## monoclinic hafnium oxide, Al substituting for Hf adjacent to Nb substituting for Hf, charge +1, spin 1/2, about C1 symmetry, nucleus: O with 1 Al at 1.84 Å and 2 Hf at 2.04 to 2.14 Å, 2.65 Å from the atom with the most spin
PBEsol on HSE06 geometries results
remark: a lower, rearranged state exists
¹⁷O hyperfine coupling (Axx + Ayy + Azz)/3: -7.62 MHz
electron–nuclear dipolar coupling constant T for ¹⁷O (A∥ = A_iso + 2T): -14.4 MHz
¹⁷O NQCC: -1.01 MHz
integrated spin magnetization in the atom's Voronoi volume: 0.092 electrons